Simulation summary

r2SCAN+rVV10 run on N2O adsorbed on fluorinated monoclinic HfO2(001), with 7.6 bridging F per nm², coverage 0.95 per nm², intact (remark: one of several forms of this termination; the surface is metastable, as it has a lower form) finished: shortest O-Hf bond length between adsorbate and surface = 2.46 Å, maximum adsorption-induced N–O bond length change = 0.016 Å, largest N-N bond length change, adsorbed minus free molecule = -0.009 Å